We ran transition-state theory on rev-vdW-DF2//r²SCAN+rVV10 on the reaction [C2H3O2]* + HfCp(OMe)3 → OMe* + [C2H3O2]Hf(C5H5)(OMe)2* (HfCp(OMe)3 = (cyclopentadienyl)trimethoxohafnium) at a full inhibitor layer of acetic acid (bound by AcOH → C2H3O2* + ½ H2; 6.7 per nm²), less one molecule per cell, on bare Cu(111) (1.48 nm² cell, gas at 10 Pa) (remark: not checked against measurements; with estimated vibrations) and found that its log k (base 10, k in s⁻¹) for the surface reaction from the adsorbed state at 250 °C is -2.3.